DFT (r2SCAN) run on TiTaCN in #160 finished: N(E) within ~0.2 eV of EF = 0.316 states/eV per atom, average band velocity magnitude at EF = 7.049 10⁵ m/s
DFT (LDA) run on rock-salt ZrN finished: N(E) within ~0.2 eV of EF = 0.338 states/eV per atom, average band velocity magnitude at EF = 10.11 10⁵ m/s
DFT (r2SCAN) run on 4H-Ag in #194, (0001) slab, slab thickness = 16.9 Å finished: N(E) within ~0.2 eV of EF = 0.280 states/eV per atom
DFT-PBEsol run on ordered W0.5Mo0.5 in #65, (100) slab, slab thickness = 11.1 Å finished: N(E) within ~0.2 eV of EF = 0.909 states/eV per atom